Simulation summary

Sr3Zn2Sn3 [#63] by r²SCAN => nearest neighbours (Zn–Sn) 2.80 Å, nearest neighbours (Sr–Zn) 3.35 Å, nearest neighbours (Sr–Sn) 3.36 Å
V4Mn2Ge3C3 [#15] by r²SCAN => nearest neighbours (V–C) 2.00 Å, nearest neighbours (Mn–C) 2.07 Å, nearest neighbours (Mn–Ge) 2.60 Å
Rb2AgCu2Cl6 [C2/m] by r2SCAN+rVV10 => nearest neighbours (Cu–Cl) 2.18 Å, nearest neighbours (Ag–Cl) 2.59 Å, nearest neighbours (Rb–Cl) 3.30 Å
C9H11Cl3N6Pt [P21/m] by r2SCAN+rVV10 => nearest neighbours (N–H) 1.04 Å, nearest neighbours (C–H) 1.08 Å, nearest neighbours (C–N) 1.34 Å, nearest neighbours (Pt–N) 2.02 Å, nearest neighbours (Pt–Cl) 2.31 Å